Computed values

| Compound | Symmetry | Functional | Remark | Result |
|---|---|---|---|---|
| LaMgCu | P-62m, #189 | r2SCAN | - | modulus of rigidity 15.7 GPa; elastic modulus (E) 42.6 GPa; Poisson's ratio 0.36; volumetric mass density 5.25 g/cc; bulk modulus B 50.0 GPa; universal anisotropy index A^U 1.4 |
| Li<sub>3</sub>Pa<sub>2</sub>PuTe<sub>6</sub> | C2/m, #12 | r2SCAN+rVV10 | - | volume 28.8 Å³/atom |
| ZrRhCu<sub>2</sub> | I-4m2, #119 | r2SCAN | - | CIELAB lightness L* 80; CIELAB red-green coordinate a* -2; b* 2; CIELAB chroma C* 3 |
| C12H16ClCuN4O5 | P-1 | r2SCAN+rVV10 | - | volume 9.8 Å³/atom |
| Ba<sub>3</sub>Al(BO<sub>3</sub>)<sub>3</sub> | R-3, #148 | r2SCAN with spin–orbit coupling | - | energy separation of the spin-split valence bands 0.00 meV; VB spin-splitting coefficient α 0.00 eV Å; spin-splitting energy ΔE (CB) 0.00 meV; conduction band spin splitting parameter α<sub>c</sub> 0.00 eV Å |
| Mg2Se3O8 | C2/c | r2SCAN | - | ΔH<sub>f</sub> -1.54 eV per atom |
| HfNb<sub>3</sub>B<sub>4</sub> | Pmm2, #25 | r2SCAN | - | elastic constant C<sub>44</sub> 212 GPa; elastic constant C<sub>55</sub> 192 GPa; elastic constant C<sub>66</sub> 245 GPa |
| Sc<sub>2</sub>MgInC | P4/mmm, #123 | r2SCAN | metallic, and in good metals electrons carry most of the heat | bulk-to-shear modulus ratio 1.37; longitudinal speed of sound 6.44 km s⁻¹; speed of sound (transverse waves) 3.92 km s⁻¹; average sound velocity 4.33 km s⁻¹; Debye temperature 489 K; minimum lattice contribution to the thermal conductivity 1.1 W/m·K |